Simulation summary

r²SCAN+rVV10 predicts that Y(0001) in contact with YOF(0001) (remark: this method failed a lab check: a work of adhesion's change between two substrates) has a work of separation of 0.840 J/m^2, a W$_{adh}$ (upper limit 2 × metal surface energy) of 0.838 J/m^2 and a contact angle θ of 108 deg.
DFT-r2SCAN predicts that Zr5Ge3 on SiGe(001) has an interface energy per unit area of 0.747 J/m^2.
DFT-r2SCAN gives IrPtBe$_4$ (space group F222, orthorhombic) a bulk modulus B$_0$ of 206 GPa.
DFT-r2SCAN gives MgVSiO$_4$ (space group Imma, orthorhombic) a computed electronic band gap of 2.58 eV.
r²SCAN+rVV10 gives GaF$_3$(11-20) on a MgF$_2$(101) substrate a work of separation of 1.65 J/m^2, a minimum atom–atom distance between film and substrate of 1.94 Å and an interface dipole of 1.97 eV.
DFT-r2SCAN gives Be$_3$ZnGe$_4$As$_8$ (space group P-4, tetragonal) a density ρ of 4.98 g/cm^3, a decomposition energy (negative if stable) of 10 meV atom⁻¹ and a cohesive energy per atom of 3.44 eV atom⁻¹.
r²SCAN+rVV10 predicts that AlF$_3$(10-14) on a CsHgF$_3$(100) substrate has a work of separation of 0.982 J/m^2, a minimum atom–atom distance between film and substrate of 1.77 Å and an interface dipole of 3.09 eV.
r²SCAN+rVV10 gives TiN(100) on a K$_3$Sb(10-10) substrate, fit 4 a minimum atom–atom distance between film and substrate of 2.95 Å and an interface dipole of 0.958 eV.
r²SCAN+rVV10 gives Fm-3m Ir(110) on R-3m B6P(01-12) (remark: this method failed a lab check: work of separation) a work of separation of 4.06 J/m^2.
DFT-r2SCAN predicts that the HfNi$_4$Be$_2$Si$_2$ (103) surface (space group P4/mmm, tetragonal) (no spin) has a work function φ of 4.59 eV.
r²SCAN+rVV10 with HSE06 band edges gives Fm-3m CaO(100) on Pnma Sr3SiO(001) a valence-band offset (film minus the substrate) of -3.93 eV and a conduction-band offset (film minus the substrate) of 0.702 eV.
r²SCAN+rVV10 predicts that Ti$_3$Al(0001) on a ScAlN$_2$(100) [wurtzite (11-20)] substrate has a minimum atom–atom distance between film and substrate of 2.21 Å and an interface dipole of 0.393 eV.
DFT-r2SCAN predicts that the Sc$_6$In$_2$N (110) surface (space group Fm-3m, cubic) has an E$_{surf}$ of 1.46 J/m^2.
r²SCAN+rVV10 predicts that hexagonal Co(10-11) on an AlGaN$_2$(010) [wurtzite (10-10)] substrate (remark: this method failed a lab check: work of separation) has a work of separation of 2.59 J/m^2.
r²SCAN+rVV10 gives Li$_2$S(111) on a cubic CdS(111)A substrate, fit 2 a work of separation of 0.861 J/m^2, a minimum atom–atom distance between film and substrate of 2.38 Å and an interface dipole of -1.25 eV.
r²SCAN+rVV10 predicts that Mo(110) on TaN(10−10) (tungsten carbide structure) has a work of separation of 3.62 J/m^2, a W$_{adh}$ (upper limit 2 × metal surface energy) of 3.62 J/m^2, a contact angle θ of 85.8 deg and an equilibrium interfacial distance d$_0$ of 1.84 Å.